methyl-terminated amorphous SiO2 with residual OH (2.8 Si-CH3 and 1.4 OH per nm²), a model of SiOCH, reaction O-H* + MoO2Cl2 → O-MoO2Cl* + HCl at a full inhibitor layer of acetylacetone (enol) (bound by Hacac + OH* → C5H7O2* + H2O; 0.7 per nm²), 1.45 nm² supercell / r2SCAN+rVV10 (remark: one patch of a glass that a learned potential made; the slab may have a lower form) / Bader charge of the reacting O atom at the transition state: -1.41 e / Bader charge of the reacting H atom at the transition state: 0.47 e / Bader charge of the reacting Mo atom at the transition state: 2.54 e / Bader charge of the reacting Cl atom at the transition state: -0.46 e